Pr-substituted m-phase HfO2 (P21/c) with a Pr cation fraction of 6.25% and a compensating O-vacancy fraction of 1.56%, stress-free, one quasi-random Hf30Pr2O63 cell by r2SCAN+rVV10 => average dynamical charge of Pr, Born (transverse) 4.16 e, average dynamical charge of Hf, Born (transverse) 5.11 e, average dynamical charge of O, Born (transverse) -2.57 e